First-principles data

Q: What does PBEsol on HSE06 geometries give for a zirconium vacancy adjacent to tungsten substituting for hafnium in HfZrO4 (HZO) (Pc, #7) (polar orthorhombic phase, Hf and Zr in alternate (001) planes, charge -1, spin 1/2, about C1 symmetry, nucleus: Hf with 7 O at 2.01 to 2.29 Å, 4.18 Å from the atom with the most spin) (remark: this charge is never the stable one; the isotropic part lacks core polarization)?
A: The Hf-177 isotropic HFCC is 17.2 MHz and the ¹⁷⁷Hf anisotropic hyperfine parameter b (A∥ = a + 2b) is 4.06 MHz.

Q: What does DD-PBE0 on HSE06 geometries give for an oxygen self-interstitial adjacent to tin substituting for hafnium in monoclinic hafnium oxide (P21/c, #14) (charge -1, spin 1/2, about C1 symmetry, nucleus: Hf with 8 O at 2.05 to 2.33 Å, 2.18 Å from the atom with the most spin) (remark: this charge is never the stable one; the isotropic part lacks core polarization)?
A: The Hf-177 isotropic HFCC is -20.5 MHz and the ¹⁷⁷Hf anisotropic hyperfine parameter b (A∥ = a + 2b) is -0.65 MHz.

Task: estimate the PBEsol on HSE06 geometries result for lanthanum substituting for hafnium in zircon-type hafnium silicate (charge +1, spin 1, about C1 symmetry, nucleus: Hf with 8 O at 2.04 to 2.29 Å, 2.08 Å from the atom with the most spin, mean of 2 alike) (remark: the defect's images may have set the spin's place; the isotropic part lacks core polarization).
Answer: Hf-177 isotropic HFCC -6.16 MHz and ¹⁷⁷Hf anisotropic hyperfine parameter b (A∥ = a + 2b) -0.21 MHz